PBEsol gives Li3VO4 (P2/c) (on the lattice of Li3NbO4) an electron effective mass of 3.35 m_0.

PET-OMat-S (machine-learned potential) predicts that NbRu$_2$Al$_3$ (P4/mmm) has a frequency of the lowest Γ-point optical mode (negative values denote imaginary frequencies) of 115.2 cm-1.